Simulation summary

PBE predicts that BeSi₂Ti₂ (No. 71) has a mean atomic volume of 13.7 Å³ per atom.